{"compound": "InGaTe3", "space_group": "Cc", "system": "(010) surface, 19.2 Å film", "method": "HSE", "IP [eV]": 5.75}
{"compound": "CuIrS2", "space_group": "P21/m, monoclinic", "system": "(010) surface plane, 12.5 Å thick film", "method": "HSE12", "IP [eV]": 5.94}